formula  symmetry  theory  result
La$_{4}$YN$_{5}$  #79  HSE06 + SOC  undoped Seebeck coefficient α at 600 K (scattering rate ∝ DOS) -750 uV/K; undoped Seebeck coefficient α at 900 K (scattering rate ∝ DOS) -533 uV/K
SrYCuSe$_{2}$S  #63  r2SCAN + SOC  undoped Seebeck coefficient α at 600 K (scattering rate ∝ DOS) -862 uV/K